{"formula": "loss of one Cl atom from adsorbed SiClF3 to the Co/Si-terminated CoSi(100) surface, leaving SiF3* and Cl*", "xc": "optB88-vdW//rev-vdW-DF2", "remark": "not checked against measurements", "reaction energy (each species adsorbed separately) [eV]": -1.00}
{"formula": "outward migration of nitrogen at Ta(110)", "case": "1.6 N atoms/nm², from its most stable site 2.15 to 4.3 Å deep to that up to 2.15 Å deep", "xc": "BEEF-vdW on rescaled rev-vdW-DF2 geometries", "overall barrier (without zero-point energy) [eV]": 1.89}